{"compound": "Li₈La₇Ge₁₀", "space_group": "Cmmm, #65", "method": "DFT (r2SCAN)", "mean Bader atomic volume of lithium [Å3]": 3.6, "mean Bader atomic volume of lanthanum [Å3]": 24.4, "mean Bader atomic volume of germanium [Å3]": 34.1}
{"compound": "MgCo₆As₄", "space_group": "P-6m2, #187", "method": "DFT (r2SCAN)", "magnetic moment per atom [μ_B/atom]": 0.00}
{"compound": "AgMn3I8", "space_group": "C2/m", "method": "r²SCAN+U+rVV10", "Ag local moment [μ_B]": -0.16}
{"compound": "Nb₂RhAu₂", "space_group": "Immm, #71", "method": "DFT (r2SCAN)", "Nb 4d electron count per atom (filled states)": 4.3, "occupied Nb 4d band centre relative to E_F [eV]": -2.28, "Rh 4d electron count per atom (filled states)": 8.2, "occupied Rh 4d band centre relative to E_F [eV]": -2.88, "Au 5d electron count per atom (filled states)": 9.6, "occupied Au 5d band centre relative to E_F [eV]": -5.13}
{"compound": "CsBaCo₂Br₈", "space_group": "P-1, #2", "method": "r²SCAN+U+rVV10", "electron DOS effective mass [mₑ]": 11, "effective density of states for electrons at T = 300 K [cm^-3]": 9.1e+20, "spacing of the two lowest conduction bands in the spin channel of the CBM [eV]": 2.51, "effective mass of holes [mₑ]": 6.3, "hole density-of-states effective mass [mₑ]": 6.6, "N_v at 300 K [cm^-3]": 4.3e+20}
{"compound": "Y₂Nb₃Si₄", "space_group": "P2₁/c, #14", "method": "DFT (r2SCAN)", "ε_2^inter(0.5 eV)": 45, "ε_2^inter(0.75 eV)": 32, "ε_2^inter(1 eV)": 32, "ε_2^inter(1.25 eV)": 28, "ε_2^inter(1.5 eV)": 22, "ε_2^inter(2 eV)": 17}
{"compound": "Cu₆WSiS₈", "space_group": "P6₃mc, #186", "method": "DFT (r2SCAN)", "splitting of the top two valence bands [eV]": 0.00}
{"compound": "Y₂RuZn₂", "space_group": "C2/m, #12", "method": "DFT (r2SCAN)", "mean Bader atomic volume of yttrium [Å3]": 17.3, "mean Bader atomic volume of ruthenium [Å3]": 25.7, "mean Bader atomic volume of zinc [Å3]": 22.3}